Task: estimate the r2SCAN+rVV10, against HSE06's band edges result for N on Se's site in MgBe4TeSe4 (space group P21).
Answer: nitrogen acceptor ionization energy 0.47 eV and deepest defect level measured from the nearest band edge 0.47 eV